rVV10 gives monoclinic C6H21AlN3P in No. 9 (remark: without LO-TO splitting) a highest zone-center phonon of 3056 cm-1.
DFT (LDA) predicts that tetragonal Ta2WAl intermetallic in No. 123 (remark: without LO-TO splitting) has a highest zone-center phonon of 311 cm-1.
rVV10 predicts that monoclinic C10H6O6 in No. 15 (under 4.5 GPa pressure) (remark: without LO-TO splitting) has a highest zone-center phonon of 3272 cm-1.
DFT (PBEsol) gives TiNb4C4 in I4/m (remark: without LO-TO splitting) a highest zone-center phonon of 725 cm-1.
PET-OMAD-S (machine-learned potential) gives monoclinic barium indium arsenide (BaIn4As2) in No. 12 (remark: without LO-TO splitting) a highest zone-center phonon of 173 cm-1.
DFT (PBEsol) predicts that hexagonal TaNi7 intermetallic in No. 187 (remark: without LO-TO splitting) has a highest zone-center phonon of 294 cm-1.
PET-OMat-S (machine-learned potential) gives orthorhombic Cd2 Hg1 Se1 Te3 Zn1 in No. 25 (remark: without LO-TO splitting) a highest zone-center phonon of 174 cm-1.
PET-OMat-S (machine-learned potential) predicts that orthorhombic hafnium platinum germanide (Hf3Pt4Ge4) in No. 71 (remark: without LO-TO splitting) has a highest zone-center phonon of 285 cm-1.
SevenNet-0 (machine-learned potential) predicts that tetragonal PdNiInBi intermetallic in No. 99 (remark: without LO-TO splitting) has a highest zone-center phonon of 190 cm-1.
MACE-MPA-0 (machine-learned potential) predicts that cubic cesium potassium vanadium bromide (Cs2KVBr6) in No. 225 (remark: without LO-TO splitting) has a highest zone-center phonon of 235 cm-1.
SevenNet-l3i5 (machine-learned potential) gives trigonal Ni2Pd4Cu3Al3 intermetallic in No. 156 (remark: without LO-TO splitting) a highest zone-center phonon of 304 cm-1.
PET-OMat-S (machine-learned potential) predicts that Gd2Ni8AlGe in Immm (remark: without LO-TO splitting) has a highest zone-center phonon of 381 cm-1.
rVV10 gives triclinic C14H14N4O4 in No. 2 (under 1 GPa pressure) (remark: without LO-TO splitting) a highest zone-center phonon of 3147 cm-1.
MACE-MPA-0 (machine-learned potential) gives Co2Pd3Fe in Pmm2 (remark: without LO-TO splitting) a highest zone-center phonon of 214 cm-1.
DFT (PBEsol) gives tetragonal Gd2Cu2In intermetallic in No. 127 (remark: without LO-TO splitting) a highest zone-center phonon of 187 cm-1.
PET-OMAD-S (machine-learned potential) predicts that monoclinic tungsten titanium tin sulfide (WTiSn2S8) in No. 12 (remark: without LO-TO splitting) has a highest zone-center phonon of 362 cm-1.